Compound	Symmetry	System	Theory	Remark	Result	measured
MoHF5 adsorbed on Mo(110)	-	-	rev-vdW-DF2	some starts fell apart, so it may be short-lived	nearest-neighbour distance from adsorbate Mo to surface Mo 2.74 angstrom; shortest F-Mo distance (adsorbate F, surface Mo) 2.12 angstrom; shortest H-Mo distance (adsorbate H, surface Mo) 1.89 angstrom; r_max(Mo–F), adsorbate-internal bonds 2.05 angstrom; Mo–H bond length in the adsorbate 1.89 angstrom	-
OH-terminated amorphous SiO2 (4.1 OH nm⁻²)	-	tricarbonyl(trimethylenemethane)ruthenium adsorbed on a full inhibitor layer of butanoic acid (bound by nPrCOOH + OH* → C4H7O2* + H2O; 3.4 per nm²), supercell area of 1.45 nm²	optB88-vdW//r2SCAN+rVV10	not checked against measurements; one patch of a glass that a learned potential made; the slab has a lower form	adsorption energy of the intact molecule, negative when bound -0.94 eV	-
hexagonal YPd2Al	#194	relaxed using the r2SCAN functional	LAK	-	⟨vF⟩ 6.50 ×10⁵ m/s	-
orthorhombic Ni2Si (dinickel silicide)	#62	-	r²SCAN	-	enthalpy of formation -0.54 eV per atom	formation enthalpy -0.484 eV/atom (298 K, listed as formation energy)
surface decomposition of CH3NH2* to CH2NH2* + H* on the Al termination of RuAl(100)	-	-	harmonic transition-state theory on rev-vdW-DF2	this method missed its lab check on barriers; the program warned about an electronic state	log₁₀ of the forward rate constant kf (s⁻¹) at 200 °C -1.7; log₁₀ of the forward rate constant kf (s⁻¹) at 300 °C 0.7; log₁₀ of the forward rate constant kf (s⁻¹) at 400 °C 2.5	-
SiH2(NEt2)2 adsorbed on bare TiN(100)	-	0.56 intact molecules per nm²	vdW-DF2	the same calculation in r2SCAN+rVV10 missed its lab check	energy of adsorption, negative when adsorption is favorable -1.40 eV	-
HF2⁻ attack on a SiHF2-GeH3 cluster representing SiGe with Si–Ge bond rupture in aqueous medium	-	3 additional explicit H₂O, etchant at 1 mol L⁻¹, associative reaction path	ωB97M-V/C-PCM//B3LYP-D4	this method missed its lab check	reactant-complex free energy at 25 °C, referenced to the free reactants 29.9 kJ mol⁻¹; free energy of intermediate 1 (adduct) at 25 °C with respect to the separated reactants -2.8 kJ mol⁻¹; ΔG‡ of TS2 (Si–F bond making with H transfer, 25 °C) measured from the separated reactants 26.0 kJ mol⁻¹; G_rel of intermediate 2 (adduct, 25 °C, reference: reactants at infinite separation) 26.4 kJ mol⁻¹; ΔG(separated reactants → Si-Ge cleavage TS3) at 25 °C 39.7 kJ mol⁻¹; Gibbs free energy of intermediate 3 (bond cleaved, new group on the central atom) relative to the separated reactants at 25 °C -6.5 kJ mol⁻¹	-
cubic RhSi (rhodium silicide)	#198	free-standing [100] nanowire (d = 0.59 nm), 10 atoms per unit cell, composition Rh5Si5	RPBE on rescaled r2SCAN geometries	this method missed its lab check on elements' work functions; partly reconstructed from the ideal cut	work function 4.59 eV	-
the reaction BF* → B* + F* on W(110)	-	-	rev-vdW-DF2	-	dTS(B-F), breaking bond 1.96 angstrom; ν_imag of the transition state (magnitude, slab frozen) 330 cm-1; Bader charge on the adsorbate in the transition state (net) -1.08 e; ZPE difference between transition state and initial state -0.03 eV	-
bare C54-TiSi2(001)	-	inhibitor layer of bis(dimethylamino)dimethylsilane (bound by SiMe2(NMe2)2 → SiC4H12N* + C2H6N*), 1.57 nm² cell	optB88-vdW//r2SCAN+rVV10	r2SCAN+rVV10 missed its lab check on layers' densities and losses; the slab has a lower form	number of molecules per unit area at saturation (until sites run out or further molecules gain over 0.6 eV less than the first) 1.3 molecules per nm²	-
Cl-terminated Si(001)-(2×1) stepped surface whose SB step edges are rebonded	-	reaction SiH4(g) + Cl* → H* + SiH3Cl(g) (exchange with a surface group; the two bonds swap partners) at a surface Si atom that is rebonded to a step, surface supercell of 4.73 nm²	ωB97M-V//r2SCAN+rVV10	not checked against measurements	surface reaction barrier from the adsorbed reactant, E_act 1.76 eV; energy of the transition state above the separated reactants 1.42 eV; reverse barrier from the adsorbed products 1.67 eV; energetic span δE, max(Ej − Ei) with state j after state i, desorption included 1.76 eV	-
antisite Si (Ta site, 4.2 Å deep) in Si-terminated TaSi2(10-12)	-	-	rev-vdW-DF2	-	vertical position of Si above the clean surface's outermost atoms -3.83 angstrom; off-site displacement of Si 0.77 angstrom; distance from the Si atom to its nearest Si neighbor 2.42 angstrom; minimum Si–Ta interatomic distance 2.65 angstrom; Bader effective charge of Si -0.12 e; largest shift in a host atom's position 0.34 angstrom	-
gaseous CFBrI	-	name: bromofluoroiodomethyl radical	binary-encounter-Bethe (BEB) theory on Hartree-Fock orbitals with an ωB97M-V threshold	not checked against measurements	70 eV total electron ionisation (EI) cross-section 11.0 Å²; 100 eV total electron ionisation (EI) cross-section 10.5 Å²; 200 eV total electron ionisation (EI) cross-section 8.17 Å²; 500 eV total electron ionisation (EI) cross-section 4.74 Å²; 1000 eV total electron ionisation (EI) cross-section 2.86 Å²	-
reaction of Al(N(CH3)2)2* with TiI4* to form Al(N(CH3)2)2I* and TiI3* on Al-terminated Al3Ti(110)	-	-	harmonic transition-state theory on RPBE//rev-vdW-DF2	the saddle is only one stage's, and another may be higher; DFT didn't follow the whole path	log10 of the forward rate constant in site⁻¹ s⁻¹ at 200 °C and unit coverages 7.0; log10 of the forward rate constant in site⁻¹ s⁻¹ at 300 °C and unit coverages 7.9; log10 of the forward rate constant in site⁻¹ s⁻¹ at 400 °C and unit coverages 8.5; log10 of the reverse rate coefficient in s⁻¹ per surface site at 300 °C, for unit coverages of the reacting species 7.0	-
polar orthorhombic (Pca21) Hf0.5Zr0.5O2 with Pb on 9.38% of the cation sites and compensating vacancies on 4.69% of the O sites	-	stress-free, one quasi-random Zr15Hf14Pb3O61 cell	PBEsol	not checked against measurements	Hill-averaged bulk modulus 160 GPa; Hill-averaged shear modulus 83 GPa	-
TiSi	Pnma	randomly placed Si vacancies, 6.2 per 100 lattice sites, or 12% of the Si sites	PBEsol	-	RMS atomic displacement from lattice sites 0.07 angstrom; largest principal strain against the perfect crystal at equal volume (in any cell, uncertain by up to 2 points) 1.0 %	-